Formula, Symmetry, Theory, Volume [Å³/atom]
Ra2PO2N2H, Pnma, r²SCAN+rVV10, 15.3
LaYO3, R-3, DFT-r2SCAN, 16.1
NaBa4Lu3H6O6, R-3, DFT-r2SCAN, 16.0
CsSc4FeIrTe2, P4/mmm, DFT-r2SCAN, 27.0